DFT results

CaLaPt2In4 in Amm2 / r²SCAN / E_f -0.86 eV per atom